Calculated properties

According to DFT-PBEsol, Co7Sn (space group Fm-3m) has a density of states within about 0.2 eV of the Fermi level of 1.313 states/eV per atom, a spin polarisation near the Fermi level of -67.43 % and a largest spin moment on one atom of 1.680 μB.

At the DFT-PBEsol level, Ni2CoCuSn4 (space group P-3m1) shows a density of states within about 0.2 eV of the Fermi level of 0.602 states/eV per atom, a shear modulus (Hill average) of 53.54 GPa, a Young's modulus (Hill average) of 140.1 GPa, an elastic constant C11 of 172.7 GPa, an elastic constant C12 of 102.0 GPa and an elastic constant C13 of 85.35 GPa.

According to SG4, CuPdSn6 (space group R-3) has a density of states within about 0.2 eV of the Fermi level of 0.408 states/eV per atom.

At the DFT-HSE06 level, Nb$_3$Fe$_2$Au (space group P4/mmm) shows a density of states within about 0.2 eV of the Fermi level of 0.600 states/eV per atom, a spin polarisation near the Fermi level of 21.73 % and a largest spin moment on one atom of 2.949 μB.

According to DFT-HSE06, Zr$_2$MoAg (space group P4/mmm) has a density of states within about 0.2 eV of the Fermi level of 0.578 states/eV per atom and a mean Fermi velocity of 5.468 10⁵ m/s.

At the OFR2 level, LaNiO2 (space group P4/mmm) (at 15 GPa) shows a density of states within about 0.2 eV of the Fermi level of 0.261 states/eV per atom, a mean Fermi velocity of 4.502 10⁵ m/s, a spin polarisation near the Fermi level of -14.09 % and a largest spin moment on one atom of 0.605 μB.

According to HISS, B2 CoGa (space group Pm-3m) (at 10 GPa) has a density of states within about 0.2 eV of the Fermi level of 0.230 states/eV per atom and a mean Fermi velocity of 4.012 10⁵ m/s.

According to mBEEF, GeSe (space group Pmma) has a density of states within about 0.2 eV of the Fermi level of 0.053 states/eV per atom.

According to DFT-HSE06, alpha-ThSi2-type LaSi$_2$ has a density of states within about 0.2 eV of the Fermi level of 0.378 states/eV per atom.

At the r2SCAN+rVV10 level, Ti$_2$SiAsTe$_2$ (space group P-4m2) shows a density of states within about 0.2 eV of the Fermi level of 0.327 states/eV per atom.

At the DFT-r2SCAN level, Hf$_5$MoIr$_4$ (space group P4/mmm) shows a density of states within about 0.2 eV of the Fermi level of 0.569 states/eV per atom.

At the rMS-RPBEl level, NbRu$_4$Al$_3$ (space group Cmmm) (+1.6% biaxial (100) strain at constant perpendicular cell length) shows a density of states within about 0.2 eV of the Fermi level of 0.461 states/eV per atom.

According to HSEsol, IrIn$_4$ (space group Im-3m) (lattice parameters set to FeIn$_4$ values) has a density of states within about 0.2 eV of the Fermi level of 0.559 states/eV per atom.

At the DFT-HSE06 level, Zr2Au2C (space group R-3m) shows a density of states within about 0.2 eV of the Fermi level of 0.361 states/eV per atom, a shear modulus (Hill average) of 63.45 GPa, a Young's modulus (Hill average) of 165.2 GPa, an elastic constant C11 of 217.4 GPa, an elastic constant C12 of 82.34 GPa and an elastic constant C13 of 105.8 GPa.

At the BLYP level, La$_4$GeAsTe$_2$ (space group P2/m) shows a density of states within about 0.2 eV of the Fermi level of 0.373 states/eV per atom.

At the DFT-PBEsol level, La$_2$Pd$_4$Al$_3$Si (space group P-4m2) (lattice parameters set to La$_2$Pd$_4$Ga$_3$Si values) (remark: doubtful) shows a density of states within about 0.2 eV of the Fermi level of 0.643 states/eV per atom.

According to r2SCAN+rVV10, TiNi5Cu2 (space group I4/mmm) (+1.6% biaxial strain in the (001) plane) (remark: doubtful: the average over energy may be far from the value at the Fermi level itself, and can even change the other way) has a density of states within about 0.2 eV of the Fermi level of 0.670 states/eV per atom.

At the OFR2 level, Mn$_2$PdNi$_3$ (space group P2/m) shows a density of states within about 0.2 eV of the Fermi level of 0.650 states/eV per atom, a spin polarisation near the Fermi level of -29.74 % and a largest spin moment on one atom of 3.569 μB.

According to AM05, Ba$_2$ZrTaO$_6$ (space group Fm-3m) has a density of states within about 0.2 eV of the Fermi level of 0.195 states/eV per atom.

According to optB86b-vdW, W$_2$Cu (space group P6$_3$/mmc) has a density of states within about 0.2 eV of the Fermi level of 0.599 states/eV per atom.

According to rev-vdW-DF2, YGaI (space group P-3m1) has a density of states within about 0.2 eV of the Fermi level of 0.223 states/eV per atom.

According to DFT-PBEsol, Sc4Ge2N (space group I4/mmm) has a density of states within about 0.2 eV of the Fermi level of 0.833 states/eV per atom.

At the LAK level, PtTi$_4$Al$_5$ (space group P4/m) shows a density of states within about 0.2 eV of the Fermi level of 0.514 states/eV per atom.

According to DFT-HSE06, WMoCo$_3$Al$_3$ (space group Pmm2) has a density of states within about 0.2 eV of the Fermi level of 0.217 states/eV per atom, a spin polarisation near the Fermi level of 22.50 % and a largest spin moment on one atom of 2.071 μB.